Calculated properties

- trigonal Sr3Ga4O6S3 (space group P312, no. 149): r2SCANh net spin moment 0.00 μB/atom
- monoclinic PtVSbS6 (space group P2_1/m, no. 11): r2SCAN+rVV10 net spin moment 0.00 μB/atom
- hexagonal Cr2Nb3N6 (space group P6_3/mcm, no. 193): r2SCAN meta-GGA net spin moment 0.32 μB/atom
- CdCl2-type NiCl2 (space group R-3m): r2SCAN+U+rVV10 net spin moment 0.00 μB/atom
- monoclinic Sc4N (space group P2/m, no. 10): r2SCAN meta-GGA net spin moment 0.00 μB/atom
- orthorhombic LuZrMnB6 (space group Pbam, no. 55): r2SCAN meta-GGA net spin moment 0.00 μB/atom
- Si3O5NH (space group Fmm2): r2SCAN+rVV10 net spin moment 0.00 μB/atom
- tetragonal Ni2Al3 (space group P-4c2, no. 116): r2SCAN meta-GGA net spin moment 0.00 μB/atom
- monoclinic Au2Hf2O5 (space group P2_1/c, no. 14): r2SCAN+rVV10 net spin moment 0.00 μB/atom
- orthorhombic Mn3AgAsTe2 (space group Imm2, no. 44): r2SCAN+rVV10 (remark: the magnetic order is undecided) net spin moment 0.00 μB/atom
- TiCrGe (space group P4/nmm): r2SCAN meta-GGA net spin moment 0.00 μB/atom
- monoclinic As2TeSeS (space group P2_1/m, no. 11): optB86b-vdW net spin moment 0.00 μB/atom
- rhombohedral CdAlSbSe (space group R3m, no. 160): r2SCAN+rVV10 net spin moment 0.00 μB/atom
- orthorhombic Ca3FeO4 (space group Pmmm, no. 47): r2SCAN meta-GGA net spin moment 0.00 μB/atom
- orthorhombic AlHf2O3 (space group Pmmn, no. 59): r2SCAN meta-GGA net spin moment 0.00 μB/atom
- tetragonal Cr2ZnGe (space group I4/mmm, no. 139): r2SCAN meta-GGA net spin moment 0.00 μB/atom
- orthorhombic NbAuSn2 (space group Imma, no. 74): r2SCAN meta-GGA net spin moment 0.00 μB/atom
- monoclinic Be2B2O5 (space group P2_1, no. 4): r2SCAN meta-GGA net spin moment 0.00 μB/atom
- orthorhombic Nb4S5 (space group Cmc2_1, no. 36): r2SCAN+rVV10 net spin moment 0.00 μB/atom
- trigonal Ir2Zn3Sn5 (space group P-3m1, no. 164): r2SCAN meta-GGA net spin moment 0.00 μB/atom
- orthorhombic CoZn2In (space group Cmmm, no. 65): r2SCAN meta-GGA net spin moment 0.25 μB/atom
- trigonal BeAl2O4 (space group P-3m1, no. 164): r2SCAN meta-GGA net spin moment 0.00 μB/atom
- CaPd2O2(SeO4) (space group P-1): r2SCAN meta-GGA net spin moment 0.00 μB/atom
- tetragonal Mn6CN2 (space group I4_1/amd, no. 141): r2SCAN+rVV10 net spin moment 0.00 μB/atom